First-principles data

crystal & symmetry & functional & net magnetic moment [μB per atom] \\
\hline
CrCoNi₃ & #11 & r²SCAN & 0.64 \\
Ca₂Co₆P₅ & #139 & r²SCAN & 0.00 \\
TlSr₂Cu₂AmO₇ & #25 & r2SCAN+U & 0.00 \\
NaAg₂AuCl₈ & #10 & r2SCAN+rVV10 & 0.00 \\
CrCoSi₂ & #4 & r²SCAN & 0.20 \\
CuRu₂O₆ & #150 & r²SCAN & 0.12 \\
CeIr₅ & #191 & r²SCAN & 0.04 \\
CaAgF5 & P21/c & r²SCAN & 0.00 \\
KSrF₄ & #141 & r²SCAN & 0.17 \\
MnPd₃Ge₂ & #62 & r²SCAN & 0.66 \\
NbSe₂ & #186 & r2SCAN+rVV10 & 0.29 \\
SrNiPu₂N₄ & #63 & r²SCAN & 0.75 \\
Co2RhPd & P4/mmm & r²SCAN & 1.38 \\
SrLaMnRuO6 & Pc & r2SCAN+U & 0.20 \\
fenaksite (KNaFeSi₄O₁₀) & - & r2SCAN+U & 0.24 \\
V2CrGa & P4/mmm & r²SCAN & 0.00 \\
Ca₃Mn₂SbO₉ & #2 & r2SCAN+U & 0.47 \\
Rb₃ZnF₆ & #87 & r²SCAN & 0.10 \\
Ba2EuUO6 & P21/c & r²SCAN & 0.70 \\
Tl2Fe(SO4)2·6H2O & P21/c & r2SCAN+U & 0.13 \\
K2NiVS4 & Fddd & r²SCAN & 0.12 \\
Sc₃C & #166 & r²SCAN & 0.00 \\
GdAgTe₂ & #113 & r2SCAN+rVV10 & 0.00 \\
GaNb₄Te₈ & #160 & r2SCAN+rVV10 & 0.08 \\